DFT results

Task: estimate the DFT-PBEsol result for AlGa4As5 in Imm2, no. 44.
Answer: electron band mass 0.04 m_e

Q: What does HSE12s give for WHfO4 in I4_1md, no. 109?
A: The average volume per atom is 11.7 Å^3/atom.

Q: What does DFT-r2SCAN give for CdBeGeSO3 in P1, no. 1?
A: The frequency of the highest optical mode at Γ in the computed cell is 878.5 cm-1.

Q: What does DFT-HSE06 give for Bi3Al3KCs2H3 in R3, no. 146?
A: The E_form is -0.33 eV per atom.

Q: What does DFT-HSE06 give for CaMg2In2N4 in Cm?
A: The calculated band gap is 1.65 eV.

Q: What does WC give for Zn2AgZr in P4/mmm, no. 123 (remark: doubtful)?
A: The mean carrier speed at the Fermi energy is 3.327 10⁵ m/s.

Q: What does DFT (LDA) give for Zr3Mg2O8 in C2/m, no. 12?
A: The E_form is -3.34 eV per atom.

Task: estimate the MACE-MPA-0 (machine-learned potential) result for K5ClI4 in Immm, no. 71.
Answer: frequency of the highest optical mode at Γ in the computed cell 148.7 cm-1

Q: What does SG4 give for SnTiSr4O8 in C2/m, no. 12?
A: The calculated band gap is 3.20 eV.

Q: What does DFT-r2SCAN give for Zr3C2 in R3m, no. 160?
A: The E_form is -0.87 eV per atom.

Task: estimate the LDA (VWN) result for BaSr2O3 in P-3m1.
Answer: electron band mass 0.53 m_e

Task: estimate the DFT-HSE06 result for Sn2AuSb in R-3m, no. 166.
Answer: lowest zone-center optical phonon frequency (negative if imaginary) 67.23 cm-1